VMnFeMg (P42/mmc) was studied in r2SCAN-L (remark: doubtful: it includes the strain energy of another functional's geometry), where its total energy with respect to the F-43m-ordered phase equals 5.779 meV/atom.
ZrAuIn (P4_2/mmc) was studied in SCAN (remark: doubtful: it includes the strain energy of another functional's geometry), where its total energy with respect to the F-43m-ordered phase equals 333.0 meV/atom.